DFT results

Task: estimate the DFT (r2SCAN) result for Ba3Pd2ScO9 [P-3m1, #164].
Answer: resistivity times mean free path along worst axis 56.7 ×10⁻¹⁶ Ω m² and spin polarisation of current -99 %

Q: What does DFT (r2SCAN) give for PrCoGe2 [Cmcm]?
A: The resistivity times mean free path along worst axis is 52.8 ×10⁻¹⁶ Ω m².